According to rev-vdW-DF2, an ordered monolayer of the carboxylic acid C13H10O2 (R-COOH → RCOO* + ½ H2, R = biphenyl-4-yl) on pristine Ni(111) (coverage 3.85 molecules nm⁻², 2 per surface cell) (remark: not checked against measurements) has a reaction energy per molecule relative to the uncoated surface and gas-phase molecules (negative = favorable) of -1.52 eV, a grafting energy per unit area from the vapour onto the ungrafted surface (negative = favourable) of -5.8 eV/nm² and a work function of the bare surface of 5.37 eV.
According to r2SCAN+rVV10 on rev-vdW-DF2 geometries, an ordered monolayer of the amine C10H6F17N (R-NH2 → RNH2*, R = 1H,1H,2H,2H-perfluorodecyl) on unmodified NiAl (110) surface (coverage 2.89 molecules nm⁻², 1 per surface cell) (remark: not checked against measurements) has a reaction energy per molecule relative to the uncoated surface and gas-phase molecules (negative = favorable) of -1.87 eV and a work function of the bare surface of 4.88 eV.
At the BEEF-vdW on rev-vdW-DF2 geometries level, an ordered monolayer of the alcohol C8H18O (R-OH → RO* + H*, R = octyl, H* on a surface anion) on bare α-Al2O3(1-102) (2.74 molecules per nm², 2 per cell) (remark: not checked against measurements) shows a reaction energy per molecule relative to the uncoated surface and gas-phase molecules (negative = favorable) of -1.92 eV.
At the r2SCAN+rVV10 on rev-vdW-DF2 geometries level, an ordered monolayer of the thiol C6H6S (R-SH → RS* + ½ H2, R = phenyl) on pristine Al(111) (coverage 3.63 molecules nm⁻², 1 per surface cell) (remark: not checked against measurements; a thicker slab binds a little more weakly) shows a reaction energy per molecule relative to the uncoated surface and gas-phase molecules (negative = favorable) of -1.39 eV.
According to BEEF-vdW on rev-vdW-DF2 geometries, an ordered monolayer of the amine C6H7N (R-NH2 → RNH2*, R = phenyl) on bare monoclinic ZrO2(001) (3.73 molecules per nm², 1 per cell) (remark: not checked against measurements; the surface may rebuild to a lower form) has a reaction energy per molecule relative to the uncoated surface and gas-phase molecules (negative = favorable) of -1.15 eV.
At the r2SCAN+rVV10 on rev-vdW-DF2 geometries level, an ordered monolayer of the carboxylic acid C8H8O2 (R-COOH → RCOO* + H*, R = benzyl, H* on a surface anion) on adsorbate-free anatase TiO2(101) (coverage 3.45 molecules nm⁻², 2 per surface cell) (remark: not checked against measurements) shows a reaction energy per molecule relative to the uncoated surface and gas-phase molecules (negative = favorable) of -1.94 eV.
According to rev-vdW-DF2, an ordered monolayer of the amine C12H27N (R-NH2 → RNH2*, R = dodecyl) on bare Ru(10-10) (3.49 molecules per nm², 2 per cell) (remark: not checked against measurements) has a reaction energy per molecule relative to the uncoated surface and gas-phase molecules (negative = favorable) of -2.25 eV, a grafting energy per unit area from the vapour onto the ungrafted surface (negative = favourable) of -7.9 eV/nm² and a work function of the bare surface of 5.04 eV.
According to optB88-vdW on rev-vdW-DF2 geometries, an ordered monolayer of the sulfonic acid C6H6O3S (R-SO3H → RSO3* + ½ H2, R = phenyl) on pristine Au(111) (coverage 3.43 molecules nm⁻², 1 per surface cell) (remark: not checked against measurements; without the herringbone reconstruction) has a reaction energy per molecule relative to the uncoated surface and gas-phase molecules (negative = favorable) of -0.48 eV.
According to r2SCAN+rVV10 on rev-vdW-DF2 geometries, an ordered monolayer of the amine C10H6F17N (R-NH2 → RNH2*, R = 1H,1H,2H,2H-perfluorodecyl) on pristine (110) surface of rutile SnO2 (coverage 1.86 molecules nm⁻², 2 per surface cell) (remark: not checked against measurements; sensitive to the slab's thickness) has a reaction energy per molecule relative to the uncoated surface and gas-phase molecules (negative = favorable) of -2.90 eV.
According to optB88-vdW on rev-vdW-DF2 geometries, an ordered monolayer of the alcohol C18H38O (R-OH → RO* + ½ H2, R = octadecyl) on pristine Ir(111) (coverage 3.93 molecules nm⁻², 1 per surface cell) (remark: not checked against measurements; a thicker slab probably binds a little more strongly) has a reaction energy per molecule relative to the uncoated surface and gas-phase molecules (negative = favorable) of -2.18 eV.
According to r2SCAN+rVV10 on rev-vdW-DF2 geometries, an ordered monolayer of the phosphonic acid C2H7O3P (R-PO(OH)2 → RPO3H* + ½ H2, R = ethyl) on pristine Pt(111) (coverage 5 molecules nm⁻², 1 per surface cell) (remark: not checked against measurements; includes a rearrangement of the surface) has a reaction energy per molecule relative to the uncoated surface and gas-phase molecules (negative = favorable) of -1.16 eV.
At the BEEF-vdW on rev-vdW-DF2 geometries level, an ordered monolayer of the phosphonic acid C12H27O3P (R-PO(OH)2 → RPO3H* + ½ H2, R = dodecyl) on pristine Cu(110) (coverage 3.72 molecules nm⁻², 1 per surface cell) (remark: not checked against measurements; a thicker slab binds a little more weakly) shows a reaction energy per molecule relative to the uncoated surface and gas-phase molecules (negative = favorable) of -2.12 eV.